rhombohedral Bi1 Ca2 I1 (#166) by GW (G0W0@HSE06) -> calculated lowest direct bandgap 2.021 eV
CuAg3Hg2Si2S8 (P1), at 1 GPa by evGW0@r²SCAN -> calculated lowest direct bandgap 1.388 eV
trigonal Ir1 Li1 S2 (#164) by GW (G0W0@HSE06) -> calculated lowest direct bandgap 2.506 eV
monoclinic C₈H₄N₂Se₂ (#14), pressure: 1 GPa by r²SCAN+D3(BJ) -> calculated lowest direct bandgap 2.873 eV
monoclinic C2 F6 Zn1 (#14), pressure: 2 GPa by HSE06+D3 -> calculated lowest direct bandgap 7.642 eV
BiInO3 (P2/m) by DD-RSH-CAM -> calculated lowest direct bandgap 3.608 eV
trigonal S1 Zn1 (#156) by HSE06 -> calculated lowest direct bandgap 3.414 eV; vs experimental value: S1 Zn1 (sphalerite, F-43m): band gap = 3.6 eV (at Γ)
tetragonal Bi1 F1 Sr1 Zn1 (#129), under biaxial strain of +0.5% in the (001) plane by Hartree-Fock -> calculated lowest direct bandgap 5.323 eV